First-principles data

With r2SCAN, we obtain for B6 Cl1 Na2 O10 Rb1 (space group P212121) a n(Cl 3p) per atom summed over filled states of 5.8 and an occupied Cl 3p band center relative to the valence band maximum of -0.41 eV.
Calculations on F4 Fr3 Rb1 (space group Cmmm) with r2SCAN yield a n(Rb 4p) per atom summed over filled states of 6.0, an occupied Rb 4p band center relative to the valence band maximum of -8.12 eV, a n(F 2p) per atom summed over filled states of 5.8 and an occupied F 2p band center relative to the valence band maximum of -0.66 eV.
Calculations on Ca1 Ge3 Pt4 Sr2 (space group P-4m2) with r2SCAN yield a n(Pt 5d) per atom summed over filled states of 9.2, a band center ε_5d − EF of occupied Pt states of -3.46 eV, a n(Ge 4s) per atom summed over filled states of 1.6, a band center ε_4s − EF of occupied Ge states of -8.97 eV, a n(Ge 4p) per atom summed over filled states of 3.2 and a band center ε_4p − EF of occupied Ge states of -3.38 eV.
With r2SCAN, we obtain for NH4B3O5 (space group C2/c) a n(N 2p) per atom summed over filled states of 4.2, an occupied N 2p band center relative to the valence band maximum of -6.90 eV, a n(H 1s) per atom summed over filled states of 0.5, an occupied H 1s band center relative to the valence band maximum of -7.07 eV, a n(B 2p) per atom summed over filled states of 1.1 and an occupied B 2p band center relative to the valence band maximum of -5.31 eV.